- adsorbed CHCCCHCHO on Rh(100): rev-vdW-DF2 nearest-neighbour C_ads–Rh_surf distance 2.06 Å, nearest-neighbour O_ads–Rh_surf distance 2.02 Å, longest C-H bond length in the adsorbate 1.10 Å, longest C-C bond length in the adsorbate 1.44 Å, intra-adsorbate C–O bond length 1.33 Å